formula & symmetry & system & theory & remark & result \\
\hline
F atom adsorbed on bare MgO(100) & - & areal density of adsorbates: 0.71 nm⁻² & rev-vdW-DF2//r2SCAN+rVV10 & not checked against measurements & adsorption energy (negative if bound) -2.32 eV; energy of adsorption from half an isolated F₂ molecule -1.14 eV \\
rutile titania & #136 & Ga_Ti & HSE & - & nearest-neighbour Ga–O distance, charge state +1 1.86 Å; Ga displacement from the ideal lattice site, charge state +1 0.28 Å; nearest-neighbour Ga–O distance, charge state -1 1.98 Å; Ga displacement from the ideal lattice site, charge state -1 0.00 Å \\
hydrogen adsorption system on bcc molybdenum (211) with one adsorbed atom per cell & - & in-plane cell area 146 Å² & r²SCAN & not checked against measurements & fraction of reflected electrons with conserved in-plane wavevector 0.89; fraction of electron reflection that is interband 0.20 \\
amorphous Al2O3 with 7.2 F per nm² & - & reaction AlBr2* + F* → Al vacancy + AlFBr2(g) at a top Al atom (originally bonded to 2 O and 2 F), 1.11 nm² cell & ωB97M-V//r2SCAN+rVV10 & not checked against measurements; a state may be metastable; one patch of a glass that a learned potential made; the surface is metastable, as it has a lower form & desorption energy (E_des) of the etch product 3.03 eV \\
α-cristobalite SiO₂(101) surface with a single-silanol density of 4.9 nm⁻² & - & reaction O-Sn(NMe2)3* + OH → O-Sn(NMe2)2(NMeCH2)* + H2O (hydrogen abstraction by a radical; following O-H* + Sn(NMe2)4 → O-Sn(NMe2)3* + HNMe2; the grafted Sn is bonded to one O of the surface), surface supercell of 1.63 nm² & HSE06-D3(BJ)//r2SCAN+rVV10 & not checked against measurements & reaction energy ΔE, separated reactants → separated products -1.23 eV; energy of reaction from isolated reactants to isolated products, at the best site identified -1.45 eV; pre-desorption reaction energy, from separated reactants to adsorbed products -1.66 eV; desorption energy of the gaseous product 0.43 eV \\
amorphous HfO2 & - & one H2 molecule, at one cell's lowest site, centred 2.14 Å from the nearest atom of the undisturbed glass, closest contact H to O 2.08 Å & PBE0-D3(BJ) on r2SCAN+rVV10 geometries & not checked against measurements; a learned potential made the glass; bonds of the glass change; for the intact gas, which may also react with the glass & solution energy E_sol (gas-phase reference, negative = bound) 0.13 eV \\
an extra Cl atom in amorphous TaN & - & in one cell, at the highest saddle of the easiest endless path, with nearby atoms Ta 2.29, Ta 2.32, N 2.46, N 2.50, N 2.58, Ta 2.63 Å away & r²SCAN & a learned potential made the glass & imaginary vibrational frequency of Cl in the fixed host (lowest of three modes) 33 cm⁻¹; Cl vibrational frequency (host atoms fixed, middle of three modes) 346 cm^-1; vibration frequency of the stiffest of the three chlorine modes in a static host 495 cm^-1 \\
hexagonal MoTe₂ (2H, P63/mmc) with 12.5% Ta occupancy of the Mo site (1.6×10²¹ Ta atoms/cm³) & - & layered bulk crystal, periodic neutral dopants, pristine r2SCAN+rVV10 cell, no SOC & TASK on r2SCAN+rVV10 geometries & the same calculation in HSE06 missed its lab check & ΔEBM (pristine host, rigid-band model, equal hole density) 0.194 eV; optical hole mass with EF shifted rigidly in the undoped host bands to give the same hole count 1.26 m_e; bare plasma energy for the same number of holes in the rigid bands of the undoped host 1.33 eV \\
zirconium mononitride & #225 & 1/2[110](001) slip & RPBE on r2SCAN geometries & not checked against measurements & unstable stacking fault energy γ_usf with relaxation only normal to the slip plane 2226 mJ/m² \\
P42/nmc tetragonal Hf₀.₅Zr₀.₅O₂, Sc on 6.25% of cation sites, compensating O vacancies on 1.56% of O sites & - & fully relaxed Hf₁₅Zr₁₅Sc₂O₆₃ supercell, one special quasi-random structure & GGA-PBEsol & not checked against measurements & average high-frequency dielectric constant ε∞ 5.35 \\
the reaction SiF2I* → SiF2* + I* on Si-terminated TaSi2(10-12) & - & - & harmonic transition-state theory on RPBE//rev-vdW-DF2 & - & log10 of the forward rate coefficient in s⁻¹ at 200 °C 11.1; log10 of the forward rate coefficient in s⁻¹ at 300 °C 11.4; log10 of the forward rate coefficient in s⁻¹ at 400 °C 11.6 \\
aqueous half-reaction [Pt(OH)6]²⁻ + 2 H⁺ + 2 e⁻ ⇌ [Pt(OH)4]²⁻ + 2 H2O & - & - & r2SCAN-D4/SMD//B3LYP-D4 with no outer waters & the same calculation in ωB97M-V/SMD missed its lab check; the method's mean absolute error on like measurements is 0.26 V & E⁰ vs. standard hydrogen electrode 0.55 V \\
bare Cu2O(111) & - & ordered monolayer of the thiol C7H8S (R-SH → RS* + H*, R = benzyl, H* on a surface anion), 4.84 molecules per nm², 3 per cell & optB88-vdW on rev-vdW-DF2 geometries & this kind of calculation missed its lab check; such changes were mostly too negative; a non-stoichiometric surface may be more stable; the molecules pull a cation off the surface, and may etch it & coating-induced vacuum level shift without band bending -1.54 eV \\
wz-AlN with a cation-site Y concentration of 8.33% & - & (0001) film, -1% biaxial strain, one Al₄₄Y₄N₄₈ SQS, single-domain & LDA & the same calculation in r2SCAN+rVV10 missed its lab check & d33,f (clamped film, out-of-plane) 4.90 pm/V \\
gas-phase reaction GaH2(vinyl) → GaH3 + C2H2 & - & - & transition-state theory on CCSD(T)//PBE0-D3(BJ) & not checked against measurements & log10 k_uni (s⁻¹) in the high-pressure limit at 200 °C -9.9; log10 k_uni (s⁻¹) in the high-pressure limit at 300 °C -5.8; log10 k_uni (s⁻¹) in the high-pressure limit at 400 °C -3.0 \\
gaseous MoCp2(OMe)2 & - & name: bis(cyclopentadienyl)dimethoxomolybdenum & r2SCAN-D4//ωB97X-D3(BJ) & not checked against measurements & VIE 6.09 eV; AIE 5.73 eV \\
β-Si₃N₄ (0001) with surface densities of 6.0 nm⁻² for NH₂ and 6.0 nm⁻² for NH & - & intact adsorbed Hf(OMe)4, adsorbed at an areal density of 0.67/nm² & r2SCAN on r2SCAN+rVV10 geometries & - & change in the vacuum energy level from the adsorbate-free to the adsorbate-covered surface 0.22 eV \\
yttrium replacing aluminum paired with oxygen replacing nitrogen at the 180-degree domain wall on (11-20) in wurtzite AlN & - & armchair polarity inversion boundary, defect pair with q = +1 at (0.333, 0.667, 0) and (-0.333, 0.333, 0) in nonpolar parent coordinates, areal pair density 1/(107 Å²) & r2SCAN+rVV10 & - & distance from O to its nearest bonded neighbour in the preferred domain 1.89 Å; QB(O), lower-energy domain -1.72 e \\
surface reaction SiI₂OC(CH₃)(CHC(CH₃)(O))(ads) → SiIOC(CH₃)(CHC(CH₃)(O))(ads) + I(ads) on PtSi(011) with Si termination (b < a < c setting) & - & - & r2SCAN+rVV10//rev-vdW-DF2 & not checked against measurements & ΔrE for separately adsorbed species -0.55 eV \\
the first intermediate in the aqueous cleavage of the Si-N bond of Si(NH2)2(OH)-NHSiH3 (a cluster model of silicon nitride) by NH3 & - & 3 further explicit waters, etchant at 1 mol/L, associative path; at this point: adduct & ωB97M-V/SMD//B3LYP-D4 & - & Wiberg bond order between the central Si and the leaving N 0.74; q_IAO(central Si) 1.72 e; leaving-nitrogen IAO charge -1.18 e \\
gallium(III) arsenide & - & Niᵢ, μ_tot(q = +1) = 1 μB, μ_tot(q = 0) = 0 μB, q = 0 in a metastable atomic configuration & r²SCAN & one charge would lose its carrier to a band & ΔQ (+1/0) 10.99 amu^½ Å; largest single-atom relaxation between charge states +1 and 0 1.38 Å \\
the aqueous cleavage of the Ge-O bond of Ge(OH)3-OH by H3PO4 & - & 3 further explicit waters, etchant at 1 mol/L, associative path & r2SCAN-D4/SMD//B3LYP-D4 & this method missed its lab check & free energy of the pre-reaction complex with respect to the isolated reactants at 25 °C 5.0 kJ/mol; activation free energy ΔG‡ from the isolated reactants to TS1 at 25 °C (H transfer with formation of the Ge-O bond) 23.3 kJ/mol; ΔG(INT1, adduct) at 25 °C relative to separated reactants 20.3 kJ/mol; free energy of intermediate 2 (an adduct) with respect to the isolated reactants at 25 °C 17.3 kJ/mol; free energy of the second transition state (Ge–O bond breaking) relative to the isolated reactants at 25 °C 22.0 kJ/mol; Gibbs free energy change from the separated reactants to the product complex at 25 °C 7.6 kJ/mol \\
gas-phase dissociative electron attachment e⁻ + GeCl(OEt) → GeCl⁻ + OEt & - & - & PBE0-D3(BJ)//ωB97X-D3(BJ) & not checked against measurements; a structure keeps a stray imaginary mode & 0 K thermochemical threshold energy 2.41 eV \\
clean InN(11-20) & - & reaction Ge (adatom) + In (top layer) → Ge (top layer) + In (adatom) (an adatom's exchange into the top layer), 1.40 nm² cell & r2SCAN+rVV10 & - & zero-point energy correction to the activation energy -0.01 eV; ZPE correction to the reaction energy 0.01 eV \\
gas-phase dissociation GaMe → Ga + CH3 & - & - & r2SCAN-D4//ωB97X-D3(BJ) & not checked against measurements & bond dissociation energy at 0 K 2.49 eV \\
polar Pca2₁ phase of ZrO₂ with 3.12 cat.% Al and 3.12 cat.% Ta & - & σ = 0, one Zr₃₀AlTaO₆₄ SQS supercell, coherent polarization reversal with polar/spacer layer exchange & LDA & not checked against measurements & relative energy of the reversed state (initial state = 0, dopants not redistributed) -1.8 meV per formula unit; Ps along c (ΔP/2) 54.1 μC/cm2 \\
alpha-Rh₂As & - & single-crystalline, specularity parameter p = 0, average over crystal orientations & r2SCAN + SOC + a Boltzmann size-effect model & not checked against measurements; its bulk resistivity comes from a calculation that missed its lab check & thin-film resistivity at 295 K and 5 nm thickness 13.4 uOhm cm; thin-film resistivity at 295 K and 10 nm thickness 9.29 uOhm cm; thin-film resistivity at 295 K and 20 nm thickness 6.98 uOhm cm; thin-film resistivity at 295 K and 50 nm thickness 5.48 uOhm cm \\
monoclinic (P21/c) HfO2 with Y on 12.5% of the cation sites and compensating vacancies on 3.12% of the O sites, with the dopants filling adjacent cation planes in turn, normal to the polar phase's a axis & - & variable-cell relaxation to zero stress, Hf₂₈Y₄O₆₂ supercell & r²SCAN & - & shortest lattice parameter of the pseudocubic cell 5.165 Å; intermediate edge length of the pseudocubic cell 5.194 Å; longest pseudocubic lattice constant 5.332 Å \\
gaseous GaFCl & - & name: chlorofluorogallium & r2SCAN-D4//ωB97X-D3(BJ) & not checked against measurements & VIE 9.92 eV; AIE 8.77 eV; VEA 2.31 eV; EA_ad 2.87 eV; anion VDE 3.38 eV \\
the aqueous cleavage of the Si-F bond of Si(SiH3)3-F (a cluster model of silicon after a halogen's etch) by water & - & 3 further explicit waters, in pure water, associative path & B3LYP-D4/C-PCM & this method missed its lab check & G(top) − G(bottom) at 25 °C for the two points that set the ωB97M-V barrier 81.1 kJ/mol \\
the gas-phase dissociative electron attachment e⁻ + IrCl(CO) → Ir(CO)⁻ + Cl & - & - & PBE0-D3(BJ)//ωB97X-D3(BJ) & not checked against measurements; includes a large, rough spin-orbit shift & 0 K thermochemical threshold energy 2.32 eV \\
amorphous In-Ga-Zn oxide (In:Ga:Zn = 4:1:1) & - & Zn atom (bonded to 5 O; 2.69 Å from the defect) at an O vacancy (charge 0; the missing O was bonded to 3 In and 1 Zn; nearest metals In at 1.9 Å, In at 2.0 Å, In at 2.4 Å, Zn at 2.7 Å and Ga at 3.6 Å) & r²SCAN & such values missed their lab check; a learned potential made the glass; it may ionize in a larger cell & ⁶⁷Zn quadrupole coupling constant (C_Q) -24.6 MHz; electric field gradient asymmetry parameter 0.79 \\